DFT results

Σ13(510) Mo grain boundary with C at interstitial site 1 by PET-MAD (a learned potential) -> E_seg per defect -2.19 eV, grain-boundary energy γ_GB 0.297 J m⁻², excess volume ΔV/A 0.277 angstrom
Ru (10-14) grain boundary (structure 2) with C at interstitial site 2 and a vacancy at the loose site by PET-MAD (a learned potential) -> E_seg per defect -0.791 eV, grain-boundary energy γ_GB 1.98 J m⁻², excess volume ΔV/A 0.799 angstrom